According to r2SCAN meta-GGA, Ba$_{2}$TiSnO$_{6}$ (space group Amm2, no. 38) (partner: Ag(001)) has an adhesion work on the Ag(001) surface (r2SCAN meta-GGA) of 0.70 J m⁻² and an adhesion-to-cohesion ratio for contact with silver (001) at the r²SCAN level of 0.35.

At the r2SCAN meta-GGA level, InGaTeO6 (space group P321) shows an adhesion work on the Ag(001) surface (r2SCAN meta-GGA) of 0.95 J m⁻², an interfacial energy with Ag(001) (r2SCAN) of 1.35 J m⁻² and an adhesion-to-cohesion ratio for contact with silver (001) at the r²SCAN level of 0.48.

At the r2SCAN meta-GGA level, ordered Ba$_{1.5}$Sr$_{0.5}$PbTiO$_{6}$ (space group R$\bar{3}$, no. 148) (partner: Ag(001)) shows an adhesion work on the Ag(001) surface (r2SCAN meta-GGA) of 1.14 J m⁻² and an adhesion-to-cohesion ratio for contact with silver (001) at the r²SCAN level of 0.57.

At the r2SCAN meta-GGA level, ZnS (space group Pbam) (partner: Ag(001)) shows an adhesion work on the Ag(001) surface (r2SCAN meta-GGA) of 0.51 J m⁻².